{"compound": "non-crystalline InGaZnO₄", "system": "Ga atom (neighbours O at 1.85, 1.85 and 1.87 Å; H at 1.61 Å; nearest metal Zn at 2.93 Å; 1.61 Å from the defect) at an O vacancy holding one H (charge -1; as H on metal; the missing O was bonded to 1 Ga and 2 Zn; nearest metals Ga at 1.7 Å, Zn at 1.9 Å, Zn at 2.1 Å, Ga at 3.2 Å and Ga at 3.6 Å)", "method": "LAK ΔSCF on r2SCAN geometries", "remark": "not checked against measurements; a learned potential made the glass; it may ionize in a larger cell; metals trap two of the electrons, and in HSE06 such forms are almost never as stable as charge +1; without the cell's charged background, about 0.2 eV higher per unit of positive charge", "E_B(Ga 2p) − ⟨E_B(Ga 2p, defect-free film)⟩ [eV]": -0.04}